Calculations on Ni2GeSe3 (space group Imm2) with r2SCAN yield a states at the Fermi level of 0.59 per eV per atom.
With r2SCAN, we obtain for Al2Rh2Ca (space group P4/nmm) a states at the Fermi level of 0.36 per eV per atom.
With r2SCAN, we obtain for Y4PdIn12 (space group Im-3m) a states at the Fermi level of 0.22 per eV per atom.
With r2SCAN, we obtain for Hf2ScSr3O9 (space group P-3m1) a states at the Fermi level of 0.32 per eV per atom.